Calculated properties

According to r2SCAN meta-GGA, an H atom (of a hydroxyl; nearest O at 0.967 and 2.73 Å; its O has Ga at 1.92 Å (which has 4 O), Ga at 1.96 Å (4 O)) at an O vacancy holding two H (charge +2; as one H on metal and a hydroxyl; the missing O was bonded to 2 In and 1 Ga; nearest metals Ga at 1.7 Å, In at 2.0 Å, In at 2.4 Å, Ga at 3.3 Å and Zn at 3.8 Å) in InGaZnO4 in a low-density amorphous state at 4.75 g/cm³ (remark: such values missed their lab check, which had only other elements; a learned potential made the glass) has a nuclear quadrupole coupling constant C_Q of ²H of 0.297 MHz and a η (EFG) of 0.10.